{"formula": "O4 Si1 Zr1", "sg": "I4₁/amd, #141", "case": "aluminum–vacancy defect pair (Al_Si–V_O), most stable configuration of each charge state", "xc": "r2SCAN meta-GGA", "remark": "one charge would lose its carrier to a band; not checked against measurements", "(2+/+) defect level above the top of the valence band [eV]": -0.24, "pressure coefficient of ε(+2/+1) − EV [meV/GPa]": -13, "pressure coefficient of the energy separation from the (+2/+1) level up to the CBM [meV/GPa]": 41}
{"formula": "H-terminated Si(100)-(2×1) (one H per dimer atom)", "case": "etch step (*Si)2(*SiH)Si• + SF4(g) → (*Si)2(*SiH)SiF + SF3(g) (the dangling bond taking F from SF4), in-plane cell area of 1.18 nm²", "xc": "HSE06-D3(BJ)//r2SCAN+rVV10 with a CCSD(T) cluster correction", "remark": "not checked against measurements; a structure isn't fully relaxed; its electronic state is in doubt", "E_des of the gaseous product [eV]": 0.01}
{"formula": "adsorbate-free Rh(111) surface", "case": "ordered monolayer of the carboxylic acid C12H24O3 (R-COOH → RCOO* + ½ H2, R = 11-hydroxyundecyl)", "xc": "r2SCAN+rVV10 on rev-vdW-DF2 geometries", "remark": "not checked against measurements; a small difference, which magnifies errors", "differential reaction energy per molecule from 4.02 to 4.60 molecules/nm² (negative = favorable) [eV]": -1.9, "differential reaction energy per molecule from 4.60 to 5.36 molecules/nm² (negative = favorable) [eV]": -1.2}
{"formula": "Al1 Ir1", "sg": "Pm3̄m, #221", "case": "random substitution of aluminum by magnesium, defect-to-lattice-site ratio 11.8:100, corresponding to 24% of the aluminum positions", "xc": "DFT (PBEsol)", "typical nearest-neighbor distance d(Mg–Mg) [Å]": 2.97, "typical distance d(Mg–Al) to the closest Al atom [Å]": 2.98, "typical distance d(Mg–Ir) to the closest Ir atom [Å]": 2.61, "typical nearest-neighbor distance d(Al–Al) [Å]": 3.00, "typical distance d(Al–Ir) to the closest Ir atom [Å]": 2.55, "typical nearest-neighbor distance d(Ir–Ir) [Å]": 2.95}
{"formula": "the aqueous cleavage of the Si-N bond of Si(NH2)3-NH2 (a cluster model of silicon nitride) by NH3", "case": "3 further explicit waters, etchant at 1 mol/L, associative path", "xc": "ωB97M-V/SMD//B3LYP-D4", "remark": "this method missed its lab check; ωB97M-V's Si-N barriers are far below those from measured etch rates", "ΔG‡ at 25 °C (maximum rise in G from the reactants or any prior minimum) [kJ/mol]": 71.8, "decadic logarithm of the Eyring–Polanyi rate per bond in s⁻¹ at 25 °C with etchant at 1 mol dm⁻³": 0.2, "log_10 of the per-bond second-order Eyring rate constant (M⁻¹ s⁻¹) at 25 °C in the dilute limit": 0.2}
{"formula": "clean Si(001)-2×1, strained by +1.5% in its plane", "case": "neutral C atom on Si's site, simulation cell of area 2.44 nm²", "xc": "r2SCAN+rVV10", "remark": "this method missed its lab check", "surface segregation energy from the 9th to the 2nd atomic layer, negative if favored [eV]": -0.43}
{"formula": "a regular As-As bond with added 2 F near the interface of Al2O3 on As-terminated In0.5Ga0.5As(001)", "case": "1.2 Å into the In0.5Ga0.5As from interface 2, the lower As-terminated (001) face of In0.5Ga0.5As against Al2O3", "xc": "r2SCAN meta-GGA", "remark": "one site in one model; a lower state of another sort isn't counted; the passivant doesn't stay bonded at the defect; includes a wider rearrangement of the stack; not checked against measurements", "Eb(2 F), free-atom reference, positive if bound, EF at EV(In₀.₅Ga₀.₅As) [eV]": 9.47, "binding energy vs. 2 free F atoms (bound if > 0), Fermi energy at the centre of the In₀.₅Ga₀.₅As gap [eV]": 9.56, "E_bind (positive = bound) referenced to 2 F atoms in vacuum, EF = EC of In₀.₅Ga₀.₅As [eV]": 9.70}
{"formula": "(001)-oriented polar orthorhombic HfO₂ (space group Pca2_1) between short-circuited hafnium-terminated HfN(111) electrodes", "case": "single-domain slab with 8 cation planes, rock-salt-structured HfN strained to match it, abrupt contacts, P = 0 for cubic fluorite", "xc": "HSE06 band edges on the r2SCAN+rVV10 line-up", "remark": "this method missed its lab check; the electrode is strained by up to 5.8%", "electron injection barrier at the electrode from which the polarization points away [eV]": 1.54, "electron SBH at the interface on the head side of the polarization vector [eV]": 2.27, "hole injection barrier at the electrode from which the polarization points away [eV]": 4.63, "hole barrier Φh at the interface with positive bound polarization charge [eV]": 3.91}
{"formula": "amorphous In-Ga-Zn oxide (In:Ga:Zn = 3:2:1)", "case": "H atom (neighbours Ga at 1.63 Å (which has 4 O), In at 1.84 Å (4 O); nearest O at 2.34 and 2.35 Å) at an O vacancy with one H 3.1 Å away (charge 0; as H on metal; the missing O was bonded to 2 In and 2 Ga; the metals nearest to the vacant site are Zn at 2.2 Å, In at 2.2 Å, In at 2.3 Å, In at 2.5 Å and Ga at 3.6 Å)", "xc": "HSE06 on r2SCAN geometries", "remark": "not checked against measurements; a learned potential made the glass; it may ionize in a larger cell; this form is never the stable one in HSE06", "isotropic hyperfine constant A_iso of ¹H [MHz]": 25.6, "smallest-magnitude eigenvalue of the ¹H hyperfine matrix [MHz]": 24.3, "principal hyperfine parameter Aii of ¹H (second largest in magnitude) [MHz]": 24.9, "largest-magnitude principal value of the ¹H hyperfine tensor [MHz]": 27.4}
{"formula": "Ge(100)-(2×1), with one H on each dimer atom", "case": "etch step (*Ge)2(*GeH)GeH + N2O(g) → (*Ge)2GeH-O-*GeH + N2(g) (N2O inserting O into the Ge-Ge dimer bond), 1.28 nm² cell", "xc": "HSE06-D3(BJ)//r2SCAN+rVV10 with a ωB97M-V cluster correction", "remark": "not checked against measurements", "adsorption energy E_ads before reaction (negative = exothermic) [eV]": -0.15, "relative energy of the separated products (separated reactants = 0) [eV]": -3.47, "reaction energy from separated reactants to adsorbed products [eV]": -3.58, "E_des of the gaseous product [eV]": 0.11}
{"formula": "Al(N(CH3)2)2Cl adsorbed on Al-terminated D023-ZrAl3(110)", "xc": "RPBE//rev-vdW-DF2", "remark": "the same calculation in rev-vdW-DF2 missed its lab check", "adsorption energy (negative values indicate binding) [eV]": -1.50, "ΔE_form, energy zero set by solid Al and CH₄, NH₃, HCl and H₂ gases [eV]": 1.69}
{"formula": "bare Al(111) slab", "case": "C atom (bonded to 3 H and C; one of 2 alike) of intact adsorbed acetylacetone (enol), at a coverage of 0.91/nm²", "xc": "RPBE ΔSCF on r2SCAN+rVV10 geometries", "remark": "not checked against measurements; the hole is probably overscreened in this small cell", "core-level C 1s binding-energy shift (relative to C bonded to 3 H and C in gaseous Hacac, a mean over 2 such atoms, after adding the adsorbate-free surface's work function) [eV]": -1.73}
{"formula": "amorphous In-Ga-Zn oxide (In:Ga:Zn = 1:2:1)", "case": "Ga atom (bonded to 4 O; 3.27 Å from the defect) at interstitial H (charge +1; as a hydroxyl; nearest metals Ga at 2.3 Å, Ga at 2.6 Å, In at 2.7 Å, Ga at 2.8 Å and In at 3.0 Å)", "xc": "LAK on r2SCAN geometries", "remark": "such values missed their lab check; a learned potential made the glass", "⁷¹Ga quadrupolar coupling constant C_Q [MHz]": 24.0}
{"formula": "B1 MgO", "case": "substitutional cobalt impurity at the magnesium site, charge -1, spin 1, about Oh symmetry, nucleus: Mg with 6 O at 2.01 to 2.11 Å, 4.22 Å from the atom with the most spin, mean of 6 alike", "xc": "HSE06 hybrid DFT", "remark": "the isotropic part lacks core polarization", "²⁵Mg Fermi contact term a_iso [MHz]": -1.00, "axial component b of the ²⁵Mg hyperfine tensor (A∥ = A_iso + 2b) [MHz]": -0.12}
{"formula": "surface reaction CpH(ads) → Cp(ads) + H(ads) on Ti₅Si₃(0001) with Si/Ti termination", "xc": "rev-vdW-DF2", "remark": "not checked against measurements; the program warned about an electronic state", "reaction energy at infinite separation of the adsorbed species [eV]": -1.38}
{"formula": "monoclinic HfO2", "sg": "P21/c", "case": "interstitial Ag, charge 0, spin 1/2, about C1 symmetry, nucleus: Ag with 3 O at 2.13 to 2.32 Å and 4 Hf at 2.57 to 2.83 Å, part of the defect and with the most spin", "xc": "DD-PBE0 on HSE06 geometries", "remark": "transition-metal guests' couplings missed their lab check; this charge is never the stable one", "(A∥ − A_iso)/2 for ¹⁰⁷Ag [MHz]": -11.4}
{"formula": "wurtzite AlN", "sg": "P6₃mc, #186", "case": "calcium–magnesium defect pair (Ca_Al–Mg_Al), charge +1, spin 3/2, about Cs symmetry, nucleus: Al with 4 N at 1.85 to 1.95 Å, 4.08 Å from the atom with the most spin, mean of 2 alike", "xc": "r2SCAN on HSE06 geometries", "remark": "a state with opposed spins is lower; the ground state is unsure; the isotropic part lacks core polarization", "²⁷Al Fermi contact coupling A_iso [MHz]": -7.08, "²⁷Al anisotropic hyperfine constant b (A∥ = a + 2b) [MHz]": 0.23}
{"formula": "amorphous indium-zinc oxide (1:1 In:Zn)", "case": "Zn atom (bonded to 4 O; 2.87 Å from the defect) at interstitial H (charge -1; as H on metal; nearest metals Zn at 1.7 Å, In at 1.9 Å, Zn at 2.9 Å, Zn at 3.3 Å and Zn at 3.4 Å)", "xc": "HSE06 on r2SCAN geometries", "remark": "such values missed their lab check; a learned potential made the glass; usually not the lowest form at this charge; includes a lasting rearrangement of the glass", "C_Q (e²qQ/h) of ⁶⁷Zn [MHz]": -20.3}
{"formula": "hydroxylated (101) face of α-cristobalite (SiO₂) bearing 4.9 Q³ silanols per nm²", "case": "etch step (*O)Si(OH)3 + H2O(g) + NH3(g) → *OH + NH3(g) + Si(OH)4(g) (H2O breaking the last Si-O back bond, with NH3 as the proton's relay; once the site has reacted with 2 H2O), in-plane cell area of 1.63 nm²", "xc": "RPBE//r2SCAN+rVV10", "remark": "r2SCAN+rVV10 missed its lab check on barriers", "energy of the transition state with respect to the infinitely separated reactants [eV]": 0.88}
{"formula": "HfZrO4", "sg": "Pc", "case": "C on O's site next to Y on Zr's site, polar orthorhombic phase, Hf and Zr in alternate (001) planes, charge +2, at a 4-fold site of O, C1 symmetry, local vibrational mode: the highest of 2", "xc": "r2SCAN meta-GGA", "remark": "its lab check passed, but had no case like this", "¹²C→¹³C isotope shift of the harmonic frequency for the defect's C atom [cm⁻¹]": -24.5}
{"formula": "a-In₂O₃", "case": "hydroxyl's O at interstitial H (charge +1)", "xc": "r2SCAN with half a core hole", "remark": "such values missed their lab check; a learned potential made the glass; some sites aren't minima in HSE06; some sites include a lasting rearrangement of the glass", "spectral center of mass of the oxygen K-edge XAS within 528–548 eV, after 1 eV broadening and alignment to the measured ZnO peak, mean over 29 sites [eV]": 539.78, "spectral centre of mass of the O K-edge absorption (528 to 548 eV, 1 eV smearing, calibrated using the measured peak of ZnO, minimum among 29 sites) [eV]": 539.02, "O K-edge absorption centroid (528–548 eV, 1 eV broadening, calibrated to the measured ZnO peak, maximum over 29 sites) [eV]": 540.37, "1σ spread of the O K-edge absorption centroid over 29 sites [eV]": 0.26, "O K-edge XAS centroid (528–548 eV, 1 eV broadening, calibrated to the measured ZnO peak, averaged over the 6 O sites bonded to 2 In) [eV]": 539.68, "O K-edge XAS centroid (528–548 eV, 1 eV broadening, calibrated to the measured ZnO peak, averaged over the 22 O sites bonded to 3 In) [eV]": 539.81}
{"formula": "a-InGaZnO (In:Ga:Zn = 5:1:6)", "case": "O atom (neighbours Zn at 1.97 Å (which has 4 O), In at 2.20 Å (3 O), In at 2.23 Å (6 O), In at 2.41 Å (6 O); 2.62 Å from the defect) at an O vacancy (charge 0; the missing O was bonded to 1 In and 2 Zn; nearest metals In at 1.3 Å, Zn at 1.7 Å, Zn at 2.7 Å, Zn at 2.8 Å and Zn at 3.2 Å)", "xc": "r2SCAN with a full core hole", "remark": "such values missed their lab check; a learned potential made the glass; includes a lasting rearrangement of the glass", "change in oxygen K-edge X-ray absorption onset energy from that of the same atom without the defect [eV]": 0.03, "defect-induced shift of the same atom's O K-edge absorption centroid [eV]": -0.19}
{"formula": "HCOOH* → COOH* + H* on Mo(321) precovered with 9.0 CO/nm²", "case": "A = 1.11 nm²", "xc": "harmonic transition-state theory on optB88-vdW//rev-vdW-DF2", "remark": "the same calculation in rev-vdW-DF2 missed its lab check on clean surfaces' barriers; the layer rearranges into a higher form than its reference, and a lower one may exist; the layer has a lower arrangement that the search missed; the search may have missed a lower arrangement of the layer", "log10 of the backward rate constant in site⁻¹ s⁻¹ at 300 °C and unit coverages": 5.4}
{"formula": "amorphous indium-gallium oxide (3:1 In:Ga)", "case": "O atom (neighbours Ga at 1.91 Å (which has 4 O), In at 2.21 Å (6 O), In at 2.21 Å (5 O), In at 2.25 Å (5 O)), non-defective cell, melt-quench realization 8, spectrum broadened by 1 eV, photon energies calibrated using the experimental ZnO peak", "xc": "r2SCAN with a full core hole", "remark": "such values missed their lab check; a learned potential made the glass", "oxygen K-edge photoabsorption onset (defined by σ reaching 0.25 Mb) [eV]": 531.92, "spectral centroid Ec of the oxygen K-edge absorption in the range 528 to 548 eV [eV]": 538.50, "O K-edge XANES peak energy (peak 1 of 2) [eV]": 534.6, "O K-edge XAS peak position (peak 2 of 2) [eV]": 538.6}